Calculated properties

At the PBEsol level, the (110) surface of chalcopyrite magnesium germanium phosphide (6.2-Å-thick slab) shows an ionization potential (IP) of 5.1 eV.
According to HSE06@PBE, a sheet of beta-GaSe (P63/mmc) (2 layers) has an EA of 3.6 eV. Experiment gives GaSe (phase not stated) an electron affinity of 3.35 eV.
At the PBE level, the (11-20) surface of rhombohedral AgGaSbCl (R3m) (8.7-Å-thick slab) shows a nearest-neighbor distance averaged over all atoms of 2.505 Å, a z_max − z_min of the slab's atomic positions of 7.379 Å and a shortest interatomic distance of 2.298 Å.
According to r2SCAN, monoclinic AuAl (P2₁/m) has a density of states within about 0.2 eV of the Fermi energy of 0.221 states/eV per atom.
According to MACE-MPA-0+D3(BJ) (machine-learned potential), monoclinic ordered BiSb₃Se₂.₅S₀.₅Te₃ (Pm) has a formation energy of -0.3 eV/atom.
At the r2SCAN level, the neutral Vac_Si defect (next to 2 Co, 4 Ni and 2 Si) in orthorhombic CoNiSi₂ (Pmc2₁) (32-atom host supercell, chemical potentials taken from the elemental phases) (remark: doubtful: it includes the strain energy of another functional's geometry) shows a defect formation energy of 3.0 eV.
At the PET-OMat-S (machine-learned potential) level, the neutral Sb_Te defect (site 5 of 6) in a sheet of BiSb₃Te₆ (20-atom host supercell, chemical potentials taken from the elemental phases) shows a defect formation energy of 0.9 eV.
At the PBEsol level, the (010) surface of orthorhombic TiNbSi₄ (Amm2) (7.0-Å-thick slab) shows a nearest-neighbor distance averaged over all atoms of 2.467 Å, a z_max − z_min of the slab's atomic positions of 5.742 Å and a shortest interatomic distance of 2.371 Å.
At the PET-MAD-S 1.6 (machine-learned potential) level, tetragonal TiTaRu₂ (P4/mmm) shows an average volume per atom of 15 Å³ per atom.
At the AM05 level, the Hf_Nb defect (site 2 of 4) in triclinic ordered NbAs₀.₅P₀.₅ (P1) (1 out of 12) (remark: doubtful: it includes the strain energy of another functional's geometry) shows an energy of substitution of -0.2 eV.
At the PET-OMat-S (machine-learned potential) level, orthorhombic TiTaRu₂Al₂ (Pmm2) shows a G_H of 80.47 GPa and a Young's modulus (Voigt–Reuss–Hill average) of 209.4 GPa.
According to PET-MAD-S 1.6 (machine-learned potential), the neutral Vac_Pt defect in orthorhombic PtPdSi₂ (Pmc2₁) (32-atom supercell, -2% in-plane biaxial strain, (001)-oriented in the ordered crystal's frame, pure-element reservoirs) has a defect formation energy of 2.0 eV.
According to PBE, the (110) surface of chalcopyrite silver indium telluride (9.1-Å-thick slab) has an ionization potential (IP) of 5.2 eV.
According to HSE06, triclinic Pb₃S₂Se (P-1) has a computed largest gap near E_F of 0.871 eV and a computed ε(lowest unoccupied) − ε(highest occupied) of 0.871 eV.
At the PBE level, a (100) film of VO2 (about 9 Å thick, with S for the outermost O) shows a nearest-neighbor distance averaged over all atoms of 1.920 Å, a thickness between the outermost atoms of 9.943 Å and a distance from a substituted site to the nearest host atom in the film of 2.263 Å.
According to r2SCAN, Al2HfMoO8 (Cm) has a formation energy of -3.0 eV/atom.
At the rSCAN level, tetragonal BaSrAlNbO₆ (I4/mmm) (remark: doubtful: it includes the strain energy of another functional's geometry) shows a formation energy of -3.3 eV/atom.
According to LDA, the S_C defect (next to 2 Mo, 1 V and 3 W) in monoclinic V₂W₂MoC₃N₂ (Cm) (S doping level: 11.1%) has a density of states within about 0.4 eV of the Fermi energy of 0.213 states/eV per atom.
At the PBEsol level, the neutral Ge_Si defect in monoclinic GeSi₂O₆ (C2) (36-atom host supercell, chemical potentials taken from the elemental phases) shows a defect formation energy of 3.6 eV.
According to r2SCAN, a slab cut parallel to the (110) plane of NaBi (approximately 12 Å thick, {100} in cubic notation, with cadmium replacing the outermost sodium) (remark: doubtful) has a density of states within about 0.2 eV of the Fermi energy of 0.300 states/eV per atom.
According to PBE, trigonal ordered ZnSe₀.₅Te₀.₅ (P3m1) (remark: without LO-TO splitting) has an ω_max(Γ) of 197 cm^-1.
According to LDA, the (10-10) surface of FeBC (P63mc) (9.4 Å film) (remark: doubtful: it includes the strain energy of another functional's geometry) has a γ_surf of 2.5 J/m2.
At the PBEsol level, the (10-11) surface of hexagonal HfFe₆Ge₆ (P6/mmm) (7.5-Å-thick slab) (remark: not the ground state) shows a density of states within about 0.2 eV of the Fermi energy of 0.921 states/eV per atom, a spin polarisation of the electronic states near the Fermi level of -19.60 % and a max. atomic spin moment m_s of 1.922 μ_B.
At the PBEsol level, the Zn_Co defect in tetragonal CoNiAl₂ (P4/mmm) (1 out of 8) shows a density of states within about 0.4 eV of the Fermi energy of 0.493 states/eV per atom, a spin polarisation of the electronic states near the Fermi level of -0.11 %, a net spin magnetic moment per cell of 2.323 μ_B and a max. atomic spin moment m_s of 0.477 μ_B.